DFT results

tetragonal Y2ZnIn (P4/mmm, tetragonal), -1.2% axial strain in the [001] direction; DFT-r2SCAN (remark: without LO-TO splitting); highest zone-center phonon frequency 160 cm-1
tetragonal LaRhAs (I4_1md, tetragonal), under biaxial strain of -2.25% in the (001) plane, other dimensions fixed; DFT-r2SCAN (remark: without LO-TO splitting); highest zone-center phonon frequency 262 cm-1